Simulation summary

CCHOH* dissociation into CHC* and OH* on Ru(0001); RPBE//rev-vdW-DF2; intrinsic activation energy of the surface step, from the adsorbed reactant: 0.86 eV
an In dangling bond (backed by two P and one O) near the interface of Al2O3 on In-terminated InP(001), 0.4 Å into the InP from interface 1, the upper cation-terminated (001) face of InP against Al2O3; hybrid DFT (HSE06) (remark: one site in one model; includes a wider rearrangement of the stack; this method failed its lab check on Si and SiC); defect transition level (+1/0) above EV of InP: 1.32 eV
Al3YN4 (Cm, #8), Mo on the Y site (MoY), chemically ordered alloy; DFT (r2SCAN); shortest Mo–N bond length, q = +3: 1.83 Å; off-center distance of the Mo dopant, charge state +3: 0.04 Å; shortest Mo–N bond length, q = +1: 1.98 Å; off-center distance of the Mo dopant, charge state +1: 0.12 Å
gaseous Rh(EtCp)2⁻, triplet, anion of: bis(ethylcyclopentadienyl)rhodium; ωB97X-D3(BJ) (remark: a ground state's spin is unsure); zero point energy (ZPE): 7.533 eV
Cu at the coincidence interface of Mo(110) with Ti-terminated TiN(111), one solute atom per 0.98 nm², matched at 14:13 surface cells, rotated by 0.8°, TiN strained by 0.2% and -2.7%; DFT (r2SCAN) (remark: this method missed its lab check; an idealized interface, with no sites tried inside the TiN); Rice-Wang change in work of separation per solute atom, solute on the TiN fracture surface (negative if embrittling): -0.44 eV; segregation-induced change in W_sep per unit area (solute staying on the TiN fracture surface): -0.07 J m⁻²
reaction cyclo[CCHCCHCH]* → CHCCHCHC* on N-terminated ε-TaN(10-11); RPBE//rev-vdW-DF2 (remark: not checked against measurements); surface reaction energy ΔE, each adsorbate in its own cell: -0.40 eV
HfZrO4 (Cmmm), B on O's site, on the 4j site with 2 Hf + 1 Zr neighbours at a mean 2.10 Å, with the pure elements as reservoirs; hybrid DFT (HSE06) (remark: not checked against measurements); formation energy in the +3 charge state with the Fermi level at the valence band maximum: -3.13 eV; formation energy in the -3 charge state with the Fermi level at the valence band maximum: 21.94 eV
silicon, substitutional Se neighboring the O interstitial (Se_Si–O_i), charge state +1, Cs symmetry; HSE06 at r2SCAN's lattice; mean O–Si distance over 2 neighbors of the defect O atom in a 64-site cell with one k-point: 1.611 Å
reaction NH3* + O* → NH2* + OH* on the N/Ti-terminated TiN(100) surface; r2SCAN+rVV10//rev-vdW-DF2 (remark: not checked against measurements); surface reaction energy ΔE, each adsorbate in its own cell: 0.14 eV
α-quartz SiO2 (P3221), Ge on Si's site next to interstitial O, charge -1, spin 1/2, about C1 symmetry, nucleus: Si with 5 O at 1.64 to 1.79 Å, 1.7 Å from the atom with the most spin; hybrid DFT (HSE06) (remark: the isotropic part lacks core polarization); weakest principal silicon-29 hyperfine coupling: 46.6 MHz; ²⁹Si A-tensor principal component of second-largest magnitude: 50.0 MHz; ²⁹Si HF tensor principal value Aii (largest in magnitude): 52.3 MHz
gaseous SiH(NH2), name: amidohydridosilicon; r2SCAN-D4//ωB97X-D3(BJ) (remark: not checked against measurements; more diffuse functions might bind the anion more; the ion is at best metastable); EA_adiab: 0.15 eV; vertical detachment energy of the anion: 0.35 eV
Cu substituting for Si at the (101) twin boundary in MnP-type NiSi, one solute atom per 1.01 nm²; DFT-PBEsol (remark: not checked against measurements); E_seg,min (from a substitutional site in bulk NiSi, negative if bound): -0.10 eV
Ru(CO)3 adspecies on the Al termination of RuAl(100); rev-vdW-DF2 (remark: this method missed its lab check); formation energy relative to Ru(s), CH4(g), H2O(g) and H2(g): 3.38 eV
alpha-alumina (R-3c, #167), Ge on the Al site neighboring an O vacancy (GeAl–VO), energetically preferred configuration in each charge state; hybrid DFT (HSE06) (remark: not checked against measurements); Ω_rel at q = 0: 5.4 Å³
Al(CH3)3F(ads) → Al(CH3)3(ads) + F(ads) on the Mo(321) surface; optB88-vdW//rev-vdW-DF2 (remark: this method puts whole depositions too far uphill; a bond is so stretched that an adsorbate may be little more than its pieces); surface reaction energy ΔE, each adsorbate in its own cell: -0.77 eV
amorphous Ga-Zn oxide (Ga:Zn = 2:1), O vacancy (charge +1; the missing O was bonded to 3 Ga; nearest metals Ga at 1.6 Å, Ga at 1.9 Å, Ga at 2.2 Å, Zn at 3.4 Å and Ga at 3.5 Å); LAK on r2SCAN geometries (remark: not checked against measurements; a learned potential made the glass; this form is never the stable one in HSE06); rms width of the whole ESR spectrum from In, Ga and H hyperfine coupling: 53.4 mT; RMS field spread σB of the whole In, Ga and H EPR hyperfine pattern about its center of gravity (largest single-nucleus contribution excluded): 8.2 mT; spin participation ratio (as a fraction of a cell of about 170 atoms): 0.050